DFT results

compound, system, functional, remark, result
amorphous ternary oxide containing indium and zinc in a mole ratio of 2 to 1, "O atom (bonded to 3 In at 2.05 to 2.08 Å), undefected host, quenched structure no. 8", DFT (r2SCAN), such values missed their lab check; a learned potential made the glass, nuclear quadrupole coupling constant C_Q of ¹⁷O 5.90 MHz; asymmetry parameter of the nuclear quadrupole interaction 0.35
a-In–Ga–Zn–O with cation ratio In:Ga:Zn = 3:1:1, "O atom (bonded to 2 In and 1 Ga; 2.44 Å from the defect) at interstitial H (charge +1; as a hydroxyl; nearest metals Zn at 2.4 Å, In at 2.6 Å, In at 2.7 Å, In at 2.8 Å and In at 3.4 Å)", LAK on r2SCAN geometries, such values missed their lab check; a learned potential made the glass, nuclear quadrupole coupling constant C_Q of ¹⁷O 5.03 MHz
amorphous In-Ga-Zn oxide (In:Ga:Zn = 1:4:1), "O atom (bonded to 1 In, 1 Ga and 1 Zn; 3.48 Å from the defect) at an O vacancy holding one H (charge -1; as H on metal; the missing O was bonded to 3 Ga; nearest metals Ga at 1.6 Å, Ga at 1.7 Å, Ga at 2.1 Å, Ga at 3.4 Å and Ga at 3.5 Å)", LAK on r2SCAN geometries, "such values missed their lab check; a learned potential made the glass; metals trap two of the electrons, and in HSE06 such forms are almost never as stable as charge +1", nuclear quadrupole coupling constant C_Q of ¹⁷O 5.06 MHz
amorphous Ga-Zn oxide (Ga:Zn = 1:1), "O atom (bonded to 2 Ga and 2 Zn; to 2 Ga and 1 Zn without the defect; 3.68 Å from the defect) at interstitial H (charge -1; as a hydroxyl; nearest metals Zn at 2.3 Å, Zn at 2.4 Å, Ga at 2.6 Å, Zn at 2.9 Å and Ga at 2.9 Å)", LAK on r2SCAN geometries, "such values missed their lab check; a learned potential made the glass; metals trap two of the electrons; includes a lasting rearrangement of the glass; the sign means little, as η is near 1", nuclear quadrupole coupling constant C_Q of ¹⁷O 3.45 MHz